{"compound": "C₅H₈N₆OS₂", "space_group": "P-1", "method": "HSE06 hybrid DFT", "computed band gap [eV]": 3.07}